Computed values

According to r2SCAN with HSE06 band edges, substitutional tin on the zinc site (SnZn) in zinc-blende ZnS has a ZPL energy for hole capture by the 0 charge state of 1.85 eV, a structural relaxation energy after a defect of charge 0 captures a hole of 0.65 eV, a mean phonon energy E_ph for capture of a hole by the 0 charge state of 28 meV, a lower-bound estimate of the Huang–Rhys parameter S for hole trapping in charge state 0 of 22.8, a classical activation barrier to radiationless hole capture at a centre of charge 0 of 0.56 eV and a PL FWHM (300 K, hole capture, initial charge 0) of 0.45 eV.